Simulation summary

## CaPd4Si2 [#136]
anisotropic Eliashberg theory in r2SCAN results
T_c (anisotropic Eliashberg, r2SCAN): 0.3 K

## CuMnAsO4 [#63]
r2SCAN+U results
E_f: -1.48 eV per atom

## Ir2Cu2AgZn4Al [R-3m]
r2SCAN+rVV10 results
G-modulus: 55.9 GPa
tensile modulus: 151 GPa

## Gd2Nb2O7 [#227]
r2SCANh results
calculated E_gap: 0.92 eV